Calculated properties

We ran r2SCAN+U on BaMoO3 (P4/mmm) and found that its nearest-neighbour Mo–O distance is 1.98 Å and its nearest-neighbour Ba–O distance is 2.86 Å. When an Y_Zr-Y_Zr pair in HfZrO4 (Pc) (an ordered alloy) is calculated with HSE, the metastable acceptor level (0/−1) above Ev is 1.32 eV, the metastable acceptor level (0/−1) below Ec is 4.26 eV, the metastable double acceptor level (−1/−2) above Ev is 0.76 eV and the metastable double acceptor level (−1/−2) below Ec is 4.82 eV.